DFT results

compound & space group & theory & signed inversion gap at the r2SCAN level (positive if normal, negative if inverted) [eV] \\
\hline
Na2SrPb & P63/mmc & r2SCAN with spin-orbit coupling & -1.06 \\
1T-titanium diselenide & - & r2SCAN with spin-orbit coupling & 0.01 \\
PdTl4I2 & I4/mmm & r2SCAN with spin-orbit coupling & -3.32 \\
ilmenite-type silver bismuthate & - & r2SCAN with spin-orbit coupling & -0.05 \\
hexagonal lead telluride & P6$_{3}$/mmc & r2SCAN with spin-orbit coupling & 0.01 \\
BaMgPb & P4/nmm & r2SCAN with spin-orbit coupling & -0.06 \\
tetragonal Ba$_{2}$CaMgPb$_{2}$ & P-4m2 & r2SCAN with spin-orbit coupling & -0.02 \\
orthorhombic Na$_{2}$AuSb & Cmcm & r2SCAN with spin-orbit coupling & 0.47 \\
rhombohedral Sb$_{2}$TeI & R-3m & r2SCAN with spin-orbit coupling & -0.24 \\
tetragonal HgPbP$_{2}$ & I-42d & r2SCAN with spin-orbit coupling & -1.11 \\
rhombohedral Bi$_{2}$PoTe$_{2}$ & R-3m & r2SCAN with spin-orbit coupling & -0.72 \\
tetragonal BaMgGe & P4/nmm & r2SCAN with spin-orbit coupling & -0.41 \\
TlSe-type thallium indium diselenide & - & r2SCAN with spin-orbit coupling & 1.71 \\
Zn2SnGeAs4 & I-4 & r2SCAN with spin-orbit coupling & 0.37 \\
β-SnS & Cmcm & r2SCAN with spin-orbit coupling & 1.51 \\
KAg2P & P4/nmm & r2SCAN with spin-orbit coupling & 0.86 \\